First-principles data

InGaZnO₄ in the amorphous state, O atom (bonded to 1 Ga and 2 Zn; 3.17 Å from the defect) at an O vacancy holding one H (charge -1; as H on metal; the missing O was bonded to 1 In, 1 Ga and 1 Zn; nearest metals In at 1.6 Å, Ga at 1.7 Å, Zn at 2.5 Å, Zn at 2.7 Å and Ga at 3.7 Å)
functional: LAK on r2SCAN geometries
remark: such values missed their lab check; a learned potential made the glass; metals trap two of the electrons, and in HSE06 such forms are almost never as stable as charge +1
quadrupole coupling C_Q of ¹⁷O: 3.82 MHz

amorphous indium-zinc oxide (1:1 In:Zn), O atom (bonded to 2 In and 2 Zn at 1.90 to 2.24 Å), pristine structure from quench run 3
functional: LAK on r2SCAN geometries
remark: such values missed their lab check; a learned potential made the glass
quadrupole coupling C_Q of ¹⁷O: -1.56 MHz

amorphous indium-gallium oxide (1:1 In:Ga), O atom (bonded to 1 In and 2 Ga; 3.63 Å from the defect) at interstitial H (charge -1; as H on metal; nearest metals In at 1.7 Å, In at 2.0 Å, Ga at 3.2 Å, Ga at 3.5 Å and In at 3.5 Å)
functional: r²SCAN
remark: such values missed their lab check; a learned potential made the glass; usually not the lowest form at this charge; includes a lasting rearrangement of the glass
quadrupole coupling C_Q of ¹⁷O: 4.87 MHz
field-gradient asymmetry η: 0.71

non-crystalline In–Ga–Zn oxide with [In]:[Ga]:[Zn] = 5:1:3, O atom (bonded to 3 In; 3.06 Å from the defect) at interstitial H (charge +1; as a hydroxyl; nearest metals In at 2.5 Å, In at 2.7 Å, Zn at 2.8 Å, In at 2.9 Å and In at 3.0 Å)
functional: HSE06 on r2SCAN geometries
remark: such values missed their lab check; a learned potential made the glass
quadrupole coupling C_Q of ¹⁷O: 5.11 MHz

Ga₂O₃ in the amorphous state, O atom (bonded to 4 Ga; to 3 Ga without the defect; 2.99 Å from the defect) at an O vacancy (charge 0; the missing O was bonded to 2 Ga; nearest metals Ga at 1.3 Å, Ga at 1.6 Å, Ga at 3.0 Å, Ga at 3.5 Å and Ga at 3.7 Å)
functional: HSE06 on r2SCAN geometries
remark: such values missed their lab check; a learned potential made the glass; includes a lasting rearrangement of the glass; the sign means little, as η is near 1
quadrupole coupling C_Q of ¹⁷O: 2.54 MHz

non-crystalline In–Ga–Zn oxide with [In]:[Ga]:[Zn] = 1:3:6, O atom (bonded to 1 Ga and 4 Zn; 3.41 Å from the defect) at an O vacancy holding two H (charge 0; as two H on metals; the missing O was bonded to 1 Ga and 3 Zn; nearest metals Ga at 1.9 Å, Zn at 2.0 Å, Zn at 2.0 Å, Zn at 2.3 Å and Ga at 3.4 Å)
functional: LAK on r2SCAN geometries
remark: such values missed their lab check; a learned potential made the glass
quadrupole coupling C_Q of ¹⁷O: -1.81 MHz

amorphous gallium-zinc oxide (2:1 Ga:Zn), O atom (bonded to 2 Ga and 1 Zn; to 1 Ga and 2 Zn without the defect; 2.89 Å from the defect) at interstitial H (charge -1; as a hydroxyl; nearest metals Zn at 2.6 Å, Zn at 2.6 Å, Zn at 2.6 Å, Zn at 2.7 Å and Zn at 2.7 Å)
functional: r²SCAN
remark: such values missed their lab check; a learned potential made the glass; metals trap two of the electrons, and in HSE06 such forms are almost never as stable as charge +1; includes a lasting rearrangement of the glass
quadrupole coupling C_Q of ¹⁷O: 4.98 MHz
field-gradient asymmetry η: 0.12

non-crystalline In–Ga–Zn oxide with [In]:[Ga]:[Zn] = 4:2:3, O atom (bonded to 2 In and 2 Zn; 3.63 Å from the defect) at interstitial H (charge -1; as a hydroxyl; nearest metals In at 2.6 Å, In at 2.8 Å, Zn at 2.8 Å, In at 2.9 Å and Zn at 3.0 Å)
functional: HSE06 on r2SCAN geometries
remark: such values missed their lab check; a learned potential made the glass; it may ionize in a larger cell; metals trap two of the electrons, and in HSE06 such forms are almost never as stable as charge +1; the sign means little, as η is near 1
quadrupole coupling C_Q of ¹⁷O: 2.87 MHz

amorphous In-Zn oxide (In:Zn = 1:3), O atom (bonded to 2 In and 1 Zn; to 2 In and 2 Zn without the defect; 2.23 Å from the defect) at an O vacancy (charge +2; the missing O was bonded to 2 In and 2 Zn; nearest metals Zn at 1.8 Å, Zn at 2.4 Å, In at 2.6 Å, Zn at 2.6 Å and In at 2.7 Å)
functional: LAK on r2SCAN geometries
remark: such values missed their lab check; a learned potential made the glass
quadrupole coupling C_Q of ¹⁷O: 3.85 MHz

non-crystalline In–Ga–Zn oxide with [In]:[Ga]:[Zn] = 2:1:3, O atom (bonded to 1 In and 3 Zn at 1.91 to 2.34 Å), pristine structure from quench run 1
functional: HSE06 on r2SCAN geometries
remark: such values missed their lab check; a learned potential made the glass
quadrupole coupling C_Q of ¹⁷O: -2.48 MHz

amorphous In-Ga-Zn oxide (In:Ga:Zn = 1:1:4), O atom (bonded to 2 In and 2 Zn; 3.98 Å from the defect) at interstitial H (charge -1; as H on metal; nearest metals Ga at 1.6 Å, Zn at 2.6 Å, Zn at 2.9 Å, Zn at 3.0 Å and Zn at 3.0 Å)
functional: HSE06 on r2SCAN geometries
remark: such values missed their lab check; a learned potential made the glass; usually not the lowest form at this charge
quadrupole coupling C_Q of ¹⁷O: -3.93 MHz

amorphous indium-gallium oxide (2:1 In:Ga), O atom (bonded to 3 In at 2.10 to 2.12 Å), pristine structure from quench run 1
functional: LAK on r2SCAN geometries
remark: such values missed their lab check; a learned potential made the glass
quadrupole coupling C_Q of ¹⁷O: 3.95 MHz

amorphous In-Ga-Zn oxide (In:Ga:Zn = 5:1:6), O atom (bonded to 1 In, 1 Ga and 2 Zn at 1.91 to 2.22 Å), defect-free, quenched sample 1
functional: HSE06 on r2SCAN geometries
remark: such values missed their lab check; a learned potential made the glass
quadrupole coupling C_Q of ¹⁷O: 2.03 MHz

amorphous Ga-Zn oxide (Ga:Zn = 5:1), O atom (bonded to 2 Ga and 1 Zn; to 3 Ga and 1 Zn without the defect; 2.02 Å from the defect) at interstitial H (charge -1; as a hydroxyl; nearest metals Ga at 2.4 Å, Ga at 2.6 Å, Ga at 2.6 Å, Ga at 2.8 Å and Zn at 2.8 Å)
functional: r²SCAN
remark: such values missed their lab check; a learned potential made the glass; it may ionize in a larger cell; metals trap two of the electrons, and in HSE06 such forms are almost never as stable as charge +1; includes a lasting rearrangement of the glass
quadrupole coupling C_Q of ¹⁷O: 3.61 MHz
field-gradient asymmetry η: 0.36

non-crystalline In–Ga–Zn oxide with [In]:[Ga]:[Zn] = 1:3:2, O atom (bonded to 2 Ga and 1 Zn at 1.82 to 1.98 Å), pristine structure from quench run 4
functional: r2SCAN with semicore states
remark: such values missed their lab check; a learned potential made the glass
quadrupole coupling C_Q of ¹⁷O: 4.70 MHz

non-crystalline In–Ga–Zn oxide with [In]:[Ga]:[Zn] = 2:2:1, O atom (bonded to 2 In and 1 Ga at 1.83 to 2.24 Å), pristine structure from quench run 2
functional: HSE06 on r2SCAN geometries
remark: such values missed their lab check; a learned potential made the glass; the sign means little, as η is near 1
quadrupole coupling C_Q of ¹⁷O: 3.87 MHz

amorphous indium-zinc oxide (1:5 In:Zn), O atom (bonded to 4 Zn; 3.12 Å from the defect) at an O vacancy holding one H (charge +1; as H on metal; the missing O was bonded to 4 Zn; nearest metals Zn at 1.9 Å, Zn at 2.0 Å, Zn at 2.0 Å, Zn at 2.8 Å and Zn at 3.1 Å)
functional: r²SCAN
remark: such values missed their lab check; a learned potential made the glass
quadrupole coupling C_Q of ¹⁷O: 3.39 MHz
field-gradient asymmetry η: 0.40

amorphous gallium-zinc oxide (1:5 Ga:Zn), O atom (bonded to 4 Zn; 3.13 Å from the defect) at an O vacancy (charge 0; the missing O was bonded to 4 Zn; nearest metals Zn at 1.6 Å, Zn at 1.7 Å, Zn at 1.7 Å, Zn at 1.9 Å and Zn at 3.7 Å)
functional: HSE06 on r2SCAN geometries
remark: such values missed their lab check; a learned potential made the glass; the sign means little, as η is near 1
quadrupole coupling C_Q of ¹⁷O: -2.09 MHz

non-crystalline In–Ga–Zn oxide with [In]:[Ga]:[Zn] = 3:1:2, O atom (bonded to 3 In and 1 Zn; 3.35 Å from the defect) (the higher in coupling of 2 such) at interstitial H (charge -1; as a hydroxyl; nearest metals Zn at 2.4 Å, Zn at 2.4 Å, Zn at 2.5 Å, In at 2.8 Å and In at 2.9 Å)
functional: HSE06 on r2SCAN geometries
remark: such values missed their lab check; a learned potential made the glass; metals trap two of the electrons, and in HSE06 such forms are almost never as stable as charge +1
quadrupole coupling C_Q of ¹⁷O: 1.65 MHz

amorphous In-Ga-Zn oxide (In:Ga:Zn = 1:4:1), O atom (bonded to 2 In and 2 Ga at 1.95 to 2.29 Å), defect-free, quenched sample 2
functional: r²SCAN
remark: such values missed their lab check; a learned potential made the glass
quadrupole coupling C_Q of ¹⁷O: -2.53 MHz
field-gradient asymmetry η: 0.71

amorphous In-Ga oxide (In:Ga = 3:1), O atom (bonded to 4 In at 2.06 to 2.26 Å), defect-free, quenched sample 2
functional: r²SCAN
remark: such values missed their lab check; a learned potential made the glass
quadrupole coupling C_Q of ¹⁷O: -2.71 MHz
field-gradient asymmetry η: 0.57

non-crystalline In–Ga–Zn oxide with [In]:[Ga]:[Zn] = 3:1:1, O atom (bonded to 2 In and 2 Zn at 2.01 to 2.15 Å), pristine structure from quench run 2
functional: r²SCAN
remark: such values missed their lab check; a learned potential made the glass
quadrupole coupling C_Q of ¹⁷O: 2.43 MHz
field-gradient asymmetry η: 0.80

non-crystalline In–Ga–Zn oxide with [In]:[Ga]:[Zn] = 1:1:2, O atom (bonded to 1 In and 3 Zn at 1.95 to 2.12 Å), pristine structure from quench run 3
functional: r²SCAN
remark: such values missed their lab check; a learned potential made the glass
quadrupole coupling C_Q of ¹⁷O: 1.17 MHz
field-gradient asymmetry η: 0.64

amorphous In-Ga-Zn oxide (In:Ga:Zn = 2:1:2), O atom (bonded to 2 Ga and 1 Zn; 3.80 Å from the defect) at interstitial H (charge -1; as a hydroxyl; nearest metals Zn at 2.3 Å, Ga at 2.5 Å, Ga at 2.5 Å, Zn at 2.6 Å and Zn at 2.8 Å)
functional: LAK on r2SCAN geometries
remark: such values missed their lab check; a learned potential made the glass; metals trap two of the electrons, and in HSE06 such forms are almost never as stable as charge +1
quadrupole coupling C_Q of ¹⁷O: 4.99 MHz

non-crystalline In–Ga–Zn oxide with [In]:[Ga]:[Zn] = 2:3:1, O atom (bonded to 1 In, 2 Ga and 1 Zn; 3.45 Å from the defect) at interstitial H (charge -1; as H on metal; nearest metals Ga at 1.6 Å, In at 2.2 Å, Ga at 3.0 Å, Zn at 3.0 Å and Ga at 3.3 Å)
functional: HSE06 on r2SCAN geometries
remark: such values missed their lab check; a learned potential made the glass; usually not the lowest form at this charge; includes a lasting rearrangement of the glass
quadrupole coupling C_Q of ¹⁷O: 4.37 MHz

non-crystalline In–Ga–Zn oxide with [In]:[Ga]:[Zn] = 2:1:1, O atom (neighbours Ga at 1.90 Å (which has 5 O), In at 2.05 Å (4 O), In at 2.20 Å (5 O), In at 2.38 Å (7 O); 2.59 Å from the defect) at an O vacancy holding one H (charge +1; as H on metal; the missing O was bonded to 3 In and 1 Zn; nearest metals Zn at 1.9 Å, In at 2.2 Å, In at 2.4 Å, In at 2.6 Å and In at 3.5 Å)
functional: r²SCAN
remark: such values missed their lab check; a learned potential made the glass
quadrupole coupling C_Q of ¹⁷O: 3.15 MHz
field-gradient asymmetry η: 0.40

amorphous indium-gallium oxide (1:5 In:Ga), O atom (bonded to 3 Ga; 3.98 Å from the defect) at interstitial H (charge -1; as a hydroxyl; nearest metals Ga at 2.4 Å, Ga at 2.7 Å, In at 2.7 Å, Ga at 2.9 Å and Ga at 3.6 Å)
functional: LAK on r2SCAN geometries
remark: such values missed their lab check; a learned potential made the glass; metals trap two of the electrons, and in HSE06 such forms are almost never as stable as charge +1; includes a lasting rearrangement of the glass
quadrupole coupling C_Q of ¹⁷O: 4.47 MHz

amorphous indium-zinc oxide (2:1 In:Zn), O atom (bonded to 3 In; 2.58 Å from the defect) at an O vacancy holding one H (charge -1; as H on metal; the missing O was bonded to 3 In; nearest metals In at 1.5 Å, In at 2.1 Å, In at 2.4 Å, Zn at 2.4 Å and In at 3.6 Å)
functional: LAK on r2SCAN geometries
remark: such values missed their lab check; a learned potential made the glass; it may ionize in a larger cell; metals trap two of the electrons, and in HSE06 such forms are almost never as stable as charge +1; includes a lasting rearrangement of the glass
quadrupole coupling C_Q of ¹⁷O: 4.20 MHz

amorphous indium-gallium oxide (1:2 In:Ga), O atom (bonded to 2 In and 2 Ga at 1.97 to 2.28 Å), pristine structure from quench run 1
functional: r2SCAN with semicore states
remark: such values missed their lab check; a learned potential made the glass
quadrupole coupling C_Q of ¹⁷O: 1.50 MHz